formula & system & method & remark & result \\
\hline
an O vacancy near the interface of amorphous SiO2 on amorphous InGaZnO4 & 3.1 Å into the amorphous InGaZnO4 from interface 2, at a site bonded to 1 Ga + 1 In + 1 Zn & r2SCAN meta-GGA & one site in one model; the glass itself may hold the carrier; not converged with the cell's size; a lower structure may be missing; the same calculation in HSE06 missed its lab check & +2/0 CTL referenced to the VBM of amorphous InGaZnO$_{4}$ 1.46 eV \\
O-deficient site (V_O) with added H close to the a-Al$_{2}$O$_{3}$/a-InGaZnO$_{4}$ interface & 2.0 Å into the a-Al$_{2}$O$_{3}$ from interface 1 & r2SCAN meta-GGA & one site in one model; one charge is only metastable; the passivant doesn't stay bonded at the defect; includes a wider rearrangement of the stack; its depth differs with its charge; the same calculation in HSE06 missed its lab check & +3/+2 CTL referenced to the VBM of amorphous InGaZnO$_{4}$ 3.84 eV; +3/+1 CTL referenced to the VBM of amorphous InGaZnO$_{4}$ 2.33 eV \\